interstitial O in the Cu(100) subsurface, 1.7 × 10¹⁴ O atoms/cm², most stable position in the 2.15–4.3 Å depth range
functional: BEEF-vdW on rescaled rev-vdW-DF2 geometries
remark: the same calculation in rev-vdW-DF2 missed its lab check on pure metals
absorption energy (O taken from gaseous H2O minus H2, negative if exothermic): 2.33 eV
energy relative to O on the surface: 1.87 eV